First-principles data

Compound, Space group, Case, Theory, Remark, Result
LiZn, -, "(111) film, about 14 Å thick, with Mg for the outermost Li", DFT (PBE), doubtful, average DOS within approximately ±0.2 eV of the Fermi level 0.353 states/eV per atom
Ca2N, R-3m, -, optB86b-vdW, -, average DOS within approximately ±0.2 eV of the Fermi level 0.301 states/eV per atom; ⟨vF⟩ 4.606 10⁵ m/s
(101̄0) Fe₂Ni surface, "P3̄m1, #164", 16.8-Å-thick slab, PW91, -, average DOS within approximately ±0.2 eV of the Fermi level 1.091 states/eV per atom; spin polarization ratio near the Fermi energy -46.38 %; maximum spin magnetic moment on a single atom 2.906 μ_B
3R-niobium(IV) sulfide, -, -, r²SCAN+D3(BJ), -, average DOS within approximately ±0.2 eV of the Fermi level 0.924 states/eV per atom; ⟨vF⟩ 2.180 10⁵ m/s
CoCuAl₂, "P4/mmm, #123", -, DFT (PBEsol), -, average DOS within approximately ±0.2 eV of the Fermi level 0.475 states/eV per atom; ⟨vF⟩ 4.436 10⁵ m/s; maximum spin magnetic moment on a single atom 0.002 μ_B; arithmetic mean of the Voigt and Reuss shear moduli 75.89 GPa; E_Hill 196.2 GPa; elastic stiffness constant C11 225.0 GPa
HfTaN2, P-6m2, "(11-20) surface, 4.5 Å film", DFT-LDA, -, average DOS within approximately ±0.2 eV of the Fermi level 0.705 states/eV per atom
Co₃Pd, "Imm2, #44", -, DFT (PBEsol), -, average DOS within approximately ±0.2 eV of the Fermi level 0.906 states/eV per atom; ⟨vF⟩ 3.299 10⁵ m/s; spin polarization ratio near the Fermi energy -69.06 %; maximum spin magnetic moment on a single atom 1.742 μ_B
(112̄0) ordered SnSi₁.₅Ge₁.₅C surface, "R3m, #160", 5.6-Å-thick slab, DFT-LDA, -, average DOS within approximately ±0.2 eV of the Fermi level 0.304 states/eV per atom